DFT results

- unsupported 6-cation-layer HfO2 (100) slab cleaved from the centrosymmetric orthorhombic Pbcn phase, indexed to lattice parameters 4.9, 5.7 and 5.2 Å, clean slab with relaxed in-plane lattice vectors, areas of the bulk-truncated slab: one-shot HSE06 on r2SCAN+rVV10 orbitals and geometries (remark: not checked against measurements; the k-mesh can miss a band edge) electron affinity measured from the bulk E_C to the mean of the two surface vacuum levels 2.48 eV